First-principles data

crystal; space group; system; method; result; measured
BaSrBi₂S₅; Cm; strained +2.4% in shear between [100] and [010]; PBEsol; static dielectric constant 38.2; -
rhombohedral Al₄C₃; -; (10-10) plane strained biaxially by -2%; r2SCAN; "lattice constant a 3.344 Å; lattice constant c 24.43 Å; density 3.079 g/cm³; mean distance to the nearest neighbour 1.935 Å; shortest distance from C to its first shell of neighbours 1.885 Å; longest distance from C to its first shell of neighbours 2.190 Å"; "unstrained Al4C3 (D71, R-3m): a = 3.339, c = 24.996 Å; unstrained Al4C3 (hexagonal, R-3m): density 2.95 g/cm³ (298 K)"
epsilon-Bi2O3; Pccn; -1.5% biaxial strain in the (100) plane; r2SCAN; calculated smallest direct gap 2.607 eV; unstrained Bi2O3 (β, tetragonal, P-421c): band gap 2.58 eV
NaBeP; P4/nmm; -; PET-OMAD-S (machine-learned potential); lowest optical phonon at the zone centre (negative if imaginary) 155.3 cm⁻¹; -
BaSr₂Pb₃Se₆; C2/m; -; PBEsol; calculated band gap 1.40 eV; -
K2AlH5; P4/mmm; -; HISS; calculated band gap 3.79 eV; -
GaAl₂As₂Sb; I-4m2; under an applied pressure of 1.5 GPa; LDA; volume 23.7 Å³ per atom; -
SrIn₅; F-43m; -; PET-OMAD-S (machine-learned potential); formation energy -0.19 eV per atom; -
Rh₂In₃Sn; Fmm2; -; PBEsol; mean distance from In to its 15 nearest neighbours 3.219 Å; -
Ir₇Cu; Fm-3m; at the lattice parameters of Pt₇Cu; r2SCAN; "mean distance to the nearest neighbour 2.760 Å; mean distance from the Ir site to its 12 nearest neighbours 2.760 Å"; -
ZnB₂O₄; C2/c; -; HSE06+BSE; "binding energy of the lowest direct exciton 0.832 eV; refractive index at 589 nm with excitons 1.846"; ZnB2O4 (phase not stated): refractive index 1.673 (at 589 nm, greatest principal value)
LaSn2; I41/amd; -; HSE06; lowest optical phonon at the zone centre (negative if imaginary) 22.17 cm⁻¹; -